Q: What does RPBE on rescaled PBEsol geometries give for atomic P_ads on the (100) face of copper (Fm-3m) (surface: vicinal (9 -1 1) (no reconstruction), step-edge direction: [011], terrace width: 11.4 Å, coverage: 1 P per 7.6 Å of step, adsorption site: step, coordination: 2 Cu (step edge) + 2 Cu (terrace)) (remark: not checked against measurements)?
A: The energy relative to the most stable terrace site is 0.01 eV.

Task: estimate the r2SCAN+rVV10 on rescaled PBEsol geometries result for atomic H_ads on the (100) face of titanium mononitride (Fm-3m) (unreconstructed vicinal (501), [010] step edges, 10.5 Å wide terraces, linear coverage of one H per 8.4 Å of step, step site with 1 foot Ti and 1 edge Ti neighbours) (remark: not checked against measurements; a single point with large forces left, so relaxing it would change the energy).
Answer: energy relative to the most stable terrace site -1.00 eV